Crystal & Symmetry & Functional & Alloy formation enthalpy from the F-43m parent compounds GaP and GaN [meV/atom] \\
\hline
Ga4PN3 & P-43m & LDA & 217.0 \\
Ga2PN & P-4m2 & PBEsol & 236.0 \\